Calculated properties

ordered LiCaSb₀.₂₅P₀.₂₅As₀.₅ (Fmm2, orthorhombic) / PET-OMAD-S (machine-learned potential) / θD from the mean sound velocity: 345.5 K
WHf₃O₈ (P1, triclinic) / CHGNet 0.3.0 (machine-learned potential) / θD from the mean sound velocity: 339.4 K
PtPdSc₂Sb₂ (P-4m2, tetragonal) / MACE-MPA-0 (machine-learned potential) / θD from the mean sound velocity: 275.7 K
Co3Ir (Pm-3m) / r²SCAN (remark: doubtful) / θD from the mean sound velocity: 420.0 K